DFT results

According to B1WC, Mg$_{3}$STe$_{2}$ in Imm2, no. 44 has a computed smallest direct gap of 2.967 eV.
At the LDA level, NiIr$_{2}$ in P$\bar{3}$m1, no. 164 (fixed RuIr$_{2}$ cell) shows a total magnetic moment per atom of 0.0 μB per atom.